DFT results

crystal; case; method; remark; C_Q (e²qQ/h) of ¹⁷O [MHz]
InGaZnO₄ in a low-density amorphous state at 5.53 g/cm³; O atom (bonded to 1 In and 3 Zn at 2.00 to 2.14 Å), pristine, quenched model 1; HSE06 on r2SCAN geometries; "such values missed their lab check; a learned potential made the glass"; 3.31